N_O near the a-SiO2/a-InGaZnO4 interface, 0.8 Å into the amorphous InGaZnO4 from interface 1, at a site bonded to 1 Ga + 1 In + 1 Si
functional: DFT-HSE06
remark: one site in one model; one charge is only metastable; the glass itself may hold the carrier; includes a wider rearrangement of the stack; not converged with the cell's size; an unsure charge correction; this method missed its lab check
transition level above valence band of amorphous InGaZnO4 (+5/+4): 3.00 eV
transition level below conduction band of amorphous InGaZnO4 (+5/+4): -0.37 eV
transition level above valence band of amorphous SiO2 (+5/+4): 3.37 eV
transition level below conduction band of amorphous SiO2 (+5/+4): 4.10 eV